First-principles data

Within PBE, HfNbC2 in Imma is found to have a density of states within about 0.4 eV of the Fermi level of 0.300 states/eV per atom and an energy relative to the R-3m order of 8.451 meV/atom.